Calculated properties

At the r2SCAN level, cubic MgAgSn (F-43m, cubic) shows a modulus of elasticity in shear of 25.0 GPa, a Young's modulus of 66.4 GPa, a Poisson's ratio ν of 0.33, a calculated density of 6.13 g/cc, a bulk modulus of elasticity of 64.5 GPa and an elastic anisotropy (universal index) of 0.30.